At the DFT-r2SCAN level, the rubidium sodium gold oxide RbNa$_2$AuO$_2$ (space group No. 58) shows an electronic dielectric constant of 3.37, an ionic permittivity of 6.41, an optical refractive index of 1.84, a linear birefringence of 0.077, a normal-incidence reflectivity from ε$_∞$ of 0.087 and an electronic polarisability of 11.9 Å³ per formula unit.
According to r²SCAN+rVV10, Ag2ScAlSe4 (space group Pmn21) has a phonon free energy at 50 K of 27 meV/atom, a phonon free energy at 100 K of 20 meV/atom, a phonon free energy at 200 K of -6 meV/atom, a phonon free energy at 298 K of -43 meV/atom, a phonon free energy at 600 K of -199 meV/atom and a phonon free energy at 1000 K of -465 meV/atom.
According to HSE06 + spin-orbit coupling, electron carriers in Cu$_2$In$_2$SiS$_6$ (space group No. 9) has a Seebeck coefficient at 300 K and a carrier concentration of 1e+18 cm⁻³ of -315 μV/K, a Seebeck coefficient at 300 K and a carrier concentration of 1e+19 cm⁻³ of -138 μV/K and a Seebeck coefficient at 300 K and a carrier concentration of 1e+20 cm⁻³ of -38 μV/K.
At the r²SCAN + spin-orbit coupling level, mobile holes (h⁺) in aluminium iodate (space group No. 173) (remark: The holes are so heavy that they may hop rather than move in bands, which the calculation assumes) shows a Seebeck coefficient at 600 K and a carrier concentration of 1e+18 cm⁻³ of 805 μV/K, a Seebeck coefficient at 600 K and a carrier concentration of 1e+19 cm⁻³ of 606 μV/K, a Seebeck coefficient at 600 K and a carrier concentration of 1e+20 cm⁻³ of 408 μV/K and a Seebeck coefficient at 600 K and a carrier concentration of 1e+21 cm⁻³ of 207 μV/K.